At the DFT-r2SCAN level, Zr7Sn (P-6m2) shows a density ρ of 6.86 g cm⁻³, an energy above the lowest-energy combination of other phases of 64 meV atom⁻¹, a cohesive energy of 5.53 eV atom⁻¹ and a total DOS at the Fermi energy of 0.90 per eV per atom.
According to DFT-PBEsol, Ca2Pd2Zn (No. 71) has a density ρ of 5.75 g cm⁻³ and a total DOS at the Fermi energy of 0.41 per eV per atom.
At the DFT-PBE level, BaRh2Ge2 (No. 139) shows a density ρ of 7.51 g cm⁻³, an energy above the lowest-energy combination of other phases of -155 meV atom⁻¹, a cohesive energy of 4.91 eV atom⁻¹ and a total DOS at the Fermi energy of 0.25 per eV per atom.
At the DFT-r2SCAN level, lanthanum scandate (LaScO3) (No. 161) shows a density ρ of 5.77 g cm⁻³, an energy above the lowest-energy combination of other phases of 21 meV atom⁻¹ and a cohesive energy of 7.11 eV atom⁻¹. In the lab, LaScO3 (perovskite, Pnma) shows a density of 5.786 g/cm³ (from unit-cell volume).
At the DFT-r2SCAN level, Pd4AgInSi (No. 123) shows a density ρ of 10.04 g cm⁻³, an energy above the lowest-energy combination of other phases of 6 meV atom⁻¹, a cohesive energy of 4.30 eV atom⁻¹ and a total DOS at the Fermi energy of 0.18 per eV per atom.
At the DFT-r2SCAN level, CdUO4 (R-3m) shows a density ρ of 9.12 g cm⁻³, an energy above the lowest-energy combination of other phases of 17 meV atom⁻¹ and a cohesive energy of 5.62 eV atom⁻¹.
At the r²SCAN+rVV10 level, L21 LaCu2In shows a density ρ of 7.99 g cm⁻³, an energy above the lowest-energy combination of other phases of 63 meV atom⁻¹, a cohesive energy of 4.08 eV atom⁻¹ and a total DOS at the Fermi energy of 0.35 per eV per atom.
At the DFT-r2SCAN level, ScTi3C4 (No. 221) shows a density ρ of 4.60 g cm⁻³, an energy above the lowest-energy combination of other phases of 115 meV atom⁻¹, a cohesive energy of 6.84 eV atom⁻¹ and a total DOS at the Fermi energy of 0.26 per eV per atom.
According to DFT-r2SCAN, La6YTh (No. 156) has a density ρ of 6.66 g cm⁻³ and a cohesive energy of 4.19 eV atom⁻¹.
According to DFT-r2SCAN, silver(I) fluoride (AgF) (No. 63) has a density ρ of 7.50 g cm⁻³ and a cohesive energy of 3.02 eV atom⁻¹. Measurements on AgF (Fm-3m) find a density of 7.076 g/cm³ (293 K) and a cohesive energy of 2.95 eV per atom (six-coordinate structure).
According to r²SCAN+rVV10, Sn3I8Cl12 (No. 5) has a density ρ of 3.53 g cm⁻³ and a cohesive energy of 2.38 eV atom⁻¹.
At the DFT-r2SCAN level, NaPdIn2 (No. 123) shows a density ρ of 6.79 g cm⁻³, an energy above the lowest-energy combination of other phases of 60 meV atom⁻¹, a cohesive energy of 2.87 eV atom⁻¹ and a total DOS at the Fermi energy of 0.36 per eV per atom.